compound & symmetry & functional & DOS within ~0.2 eV of E$_{F}$ [states/eV per atom] & avg. Fermi velocity v$_{F}$ [10⁵ m/s] \\
\hline
TiSi & Cmmm & GGA-PBEsol & 0.563 & 4.613 \\